Compound; System; Theory; Remark; Result
InGaZnO4 in a low-density amorphous state at 4.75 g/cm³; Zn atom (bonded to 4 O at 1.90 to 1.99 Å), defect-free, melt-quenched sample 5; r2SCAN with semicore states; "such values missed their lab check; a learned potential made the glass; the sign means little, as η is near 1"; quadrupole coupling C_Q of ⁶⁷Zn 18.0 MHz
amorphous In-Ga-Zn-O (In:Ga:Zn = 1:3:6); Zn atom (bonded to 4 O at 1.88 to 2.02 Å), defect-free, melt-quenched sample 3; r2SCAN with semicore states; "such values missed their lab check; a learned potential made the glass; the sign means little, as η is near 1"; quadrupole coupling C_Q of ⁶⁷Zn 21.3 MHz
amorphous In-Ga-Zn oxide (In:Ga:Zn = 1:3:2); "Zn atom (neighbours O at 1.87, 1.96, 2.05 and 2.08 Å; nearest metal Ga at 2.79 Å; 2.65 Å from the defect) at interstitial H (charge +1; as a hydroxyl; nearest metals Ga at 2.5 Å, Zn at 2.6 Å, Zn at 2.6 Å, Zn at 2.7 Å and Zn at 2.7 Å)"; HSE06 on r2SCAN geometries; "such values missed their lab check; a learned potential made the glass"; "quadrupole coupling C_Q of ⁶⁷Zn -30.1 MHz; field-gradient asymmetry η 0.20"
amorphous In-Ga-Zn-O (In:Ga:Zn = 4:2:3); Zn atom (bonded to 4 O at 1.89 to 2.08 Å), defect-free, melt-quenched sample 2; LAK on r2SCAN geometries; "such values missed their lab check; a learned potential made the glass"; quadrupole coupling C_Q of ⁶⁷Zn -32.9 MHz
amorphous oxide of In and Zn in the atomic ratio 1:3; "Zn atom (bonded to 4 O; to 3 O without the defect; 2.80 Å from the defect) at an O vacancy holding one H (charge +1; as H on metal; the missing O was bonded to 1 In and 3 Zn; nearest metals Zn at 1.9 Å, In at 2.1 Å, Zn at 2.3 Å, Zn at 2.8 Å and Zn at 3.2 Å)"; HSE06 on r2SCAN geometries; "such values missed their lab check; a learned potential made the glass"; quadrupole coupling C_Q of ⁶⁷Zn -37.0 MHz
amorphous In-Ga-Zn-O (In:Ga:Zn = 2:1:1); "Zn atom (bonded to 6 O; to 4 O without the defect; 3.81 Å from the defect) at an O vacancy holding one H (charge +1; as H on metal; the missing O was bonded to 3 In and 1 Zn; nearest metals Zn at 1.9 Å, In at 2.2 Å, In at 2.4 Å, In at 2.6 Å and In at 3.5 Å)"; HSE06 on r2SCAN geometries; "such values missed their lab check; a learned potential made the glass"; quadrupole coupling C_Q of ⁶⁷Zn 16.7 MHz
amorphous oxide of In and Zn in the atomic ratio 1:1; Zn atom (bonded to 4 O at 1.87 to 2.09 Å), defect-free, melt-quenched sample 3; r²SCAN; "such values missed their lab check; a learned potential made the glass"; "quadrupole coupling C_Q of ⁶⁷Zn -25.3 MHz; field-gradient asymmetry η 0.65"
amorphous In-Ga-Zn oxide (In:Ga:Zn = 3:1:2); "Zn atom (bonded to 4 O; 3.31 Å from the defect) at interstitial H (charge -1; as a hydroxyl; nearest metals Ga at 2.4 Å, In at 2.6 Å, In at 2.7 Å, Zn at 3.3 Å and In at 3.6 Å)"; HSE06 on r2SCAN geometries; "such values missed their lab check; a learned potential made the glass; it may ionize in a larger cell; metals trap two of the electrons, and in HSE06 such forms are almost never as stable as charge +1"; quadrupole coupling C_Q of ⁶⁷Zn -30.9 MHz
amorphous In-Ga-Zn-O (In:Ga:Zn = 1:1:2); "Zn atom (bonded to 5 O; 3.22 Å from the defect) at an O vacancy holding two H (charge +2; as one H on metal and a hydroxyl; the missing O was bonded to 2 In and 2 Zn; nearest metals Zn at 1.8 Å, In at 2.1 Å, In at 2.4 Å, Zn at 3.0 Å and Ga at 3.4 Å)"; r²SCAN; "such values missed their lab check; a learned potential made the glass"; "quadrupole coupling C_Q of ⁶⁷Zn -26.4 MHz; field-gradient asymmetry η 0.64"
amorphous In-Ga-Zn-O (In:Ga:Zn = 5:1:6); "Zn atom (bonded to 4 O; to 5 O without the defect; 3.75 Å from the defect) at interstitial H (charge -1; as a hydroxyl; nearest metals Zn at 2.4 Å, In at 2.6 Å, In at 2.8 Å, In at 2.9 Å and In at 3.1 Å)"; HSE06 on r2SCAN geometries; "such values missed their lab check; a learned potential made the glass; metals trap two of the electrons, and in HSE06 such forms are almost never as stable as charge +1; includes a lasting rearrangement of the glass"; quadrupole coupling C_Q of ⁶⁷Zn 23.1 MHz
amorphous oxide of Ga and Zn in the atomic ratio 5:1; "Zn atom (bonded to 4 O; 3.60 Å from the defect) at an O vacancy (charge 0; the missing O was bonded to 3 Ga; nearest metals Ga at 1.5 Å, Ga at 1.9 Å, Ga at 2.5 Å, Ga at 3.1 Å and Ga at 3.5 Å)"; LAK on r2SCAN geometries; "such values missed their lab check; a learned potential made the glass"; quadrupole coupling C_Q of ⁶⁷Zn 38.4 MHz
amorphous In-Ga-Zn-O (In:Ga:Zn = 1:1:4); "Zn atom (with a share of the trapped electrons; neighbours O at 1.89, 2.02 and 2.06 Å; nearest metal Ga at 2.35 Å; 2.35 Å from the defect) at interstitial H (charge -1; as a hydroxyl; nearest metals Zn at 2.3 Å, In at 2.6 Å, Ga at 2.7 Å, In at 2.8 Å and Ga at 2.8 Å)"; LAK on r2SCAN geometries; "such values missed their lab check; a learned potential made the glass; it may ionize in a larger cell; metals trap two of the electrons, and in HSE06 such forms are almost never as stable as charge +1"; "quadrupole coupling C_Q of ⁶⁷Zn -29.2 MHz; field-gradient asymmetry η 0.32"
amorphous oxide of In and Zn in the atomic ratio 1:2; "Zn atom (bonded to 4 O; 3.92 Å from the defect) at an O vacancy (charge 0; the missing O was bonded to 2 In and 2 Zn; nearest metals In at 1.5 Å, Zn at 1.9 Å, In at 2.6 Å, Zn at 3.0 Å and Zn at 3.0 Å)"; r²SCAN; "such values missed their lab check; a learned potential made the glass"; "quadrupole coupling C_Q of ⁶⁷Zn 33.0 MHz; field-gradient asymmetry η 0.47"
amorphous oxide of Ga and Zn in the atomic ratio 1:5; "Zn atom (bonded to 4 O; 3.77 Å from the defect) (the lower in coupling of 2 such) at an O vacancy (charge 0; the missing O was bonded to 4 Zn; nearest metals Zn at 1.6 Å, Zn at 1.7 Å, Zn at 1.7 Å, Zn at 1.9 Å and Zn at 3.7 Å)"; LAK on r2SCAN geometries; "such values missed their lab check; a learned potential made the glass"; quadrupole coupling C_Q of ⁶⁷Zn -34.8 MHz
amorphous In-Ga-Zn-O (In:Ga:Zn = 1:2:1); "Zn atom (bonded to 4 O and 1 H; to 5 O without the defect; 1.86 Å from the defect) at an O vacancy holding one H (charge +1; as H on metal; the missing O was bonded to 1 In, 1 Ga and 1 Zn; nearest metals Ga at 1.7 Å, Zn at 1.9 Å, In at 2.9 Å, Zn at 3.5 Å and Ga at 3.5 Å)"; LAK on r2SCAN geometries; "such values missed their lab check; a learned potential made the glass; includes a lasting rearrangement of the glass"; quadrupole coupling C_Q of ⁶⁷Zn 13.3 MHz
amorphous oxide of Ga and Zn in the atomic ratio 1:2; "Zn atom (bonded to 4 O; 2.95 Å from the defect) at interstitial H (charge -1; as a hydroxyl; nearest metals Ga at 2.3 Å, Zn at 2.4 Å, Ga at 2.7 Å, Ga at 2.8 Å and Zn at 2.9 Å)"; LAK on r2SCAN geometries; "such values missed their lab check; a learned potential made the glass; metals trap two of the electrons, and in HSE06 such forms are almost never as stable as charge +1"; quadrupole coupling C_Q of ⁶⁷Zn -18.7 MHz
amorphous Ga-Zn oxide (Ga:Zn = 1:1); "Zn atom (bonded to 4 O; 3.65 Å from the defect) at an O vacancy holding one H (charge +1; as H on metal; the missing O was bonded to 2 Ga and 2 Zn; nearest metals Zn at 1.8 Å, Zn at 2.0 Å, Ga at 2.5 Å, Zn at 3.0 Å and Ga at 3.0 Å)"; HSE06 on r2SCAN geometries; "such values missed their lab check; a learned potential made the glass"; quadrupole coupling C_Q of ⁶⁷Zn -21.4 MHz